Calculated properties

When C3H6N2S (space group No. 14) is calculated with rVV10 (remark: doubtful: the cells may differ in a second way, such as a distortion that only some of them made, so their differences needn't come from the stated change; without LO-TO splitting), the maximum zone-center phonon frequency (no LO-TO splitting) is 3421 cm-1.
We ran PBEsol on orthorhombic perovskite BiInO3 (space group No. 33) (+0.8% uniaxial strain along [010]) and found that its strain energy is 0.294 meV per atom and its applied uniaxial stress (σ > 0 for tension) is 0.985 GPa.